Computed values

crystal, symmetry, case, functional, CBM depth below vacuum [eV]
tetragonal CaSrGe, "P4/nmm, tetragonal", "(100) facet, 12.2 Å thin film", TASK, 1.4